Sc2AlBiO6 [R3], +2% biaxial strain in the (0001) plane, other dimensions held by HSEsol → theoretical band gap 3.85 eV
HfO4Zr [Pmmn], +3% [010] uniaxial strain, lateral dimensions fixed by HSE06@PBE → theoretical band gap 5.98 eV
demicheleite-(Br) (BiBrS), (100) plane strained biaxially by -3% by HSE06@PBE → theoretical band gap 2.48 eV [observed: unstrained BiBrS (SbSI type, Pnma): band gap 1.88 eV]
CsAuSe [Cmcm], +3.6% uniaxial strain along [100] by PW91 → theoretical band gap 1.71 eV
GeSSe, atomically thin sheet by HSE06@PBE → theoretical band gap 0.69 eV
Al2GaN4Y [P3m1], -3% [0001] uniaxial strain, lateral dimensions fixed by HSEsol → theoretical band gap 3.20 eV
GaLa2O6Sc [P4/mmm] by SCAN → theoretical band gap 3.35 eV
Mo3Te8W [Pm], (001) plane strained biaxially by +3% by rev-vdW-DF2 → theoretical band gap 0.00 eV